Q: What does PBE give for Al₂NiTi₃ZrHf₂ in Pm (remark: doubtful: it includes the strain energy of another functional's geometry)?
A: The E_f is -0.3 eV/atom.